r2SCAN predicts that TiNbMo2 [Imm2] (-1.6% uniaxial deformation along [100]) has a cell volume per atom of 16.2 Å³ per atom.

PET-OMat-S (machine-learned potential) predicts that NiRhAsBi [P3m1] has a cell volume per atom of 18.1 Å³ per atom.

SevenNet-0 (machine-learned potential) predicts that KNaNiF4 [I4mm] has a cell volume per atom of 14.7 Å³ per atom.

PBE gives Hf2Ti2Si3Ge [Pm] a cell volume per atom of 16.4 Å³ per atom.